Simulation summary

Tl3VSe3S (space group R3m); HSE; enthalpy of mixing ΔH_mix from the I4̄3m end members Tl₃VS₄ and Tl₃VSe₄ -1.643 meV/atom
Tl₃VSe₂S₂ (space group Fmm2, No. 42); r²SCAN+SOC; enthalpy of mixing ΔH_mix from the I4̄3m end members Tl₃VS₄ and Tl₃VSe₄ -1.602 meV/atom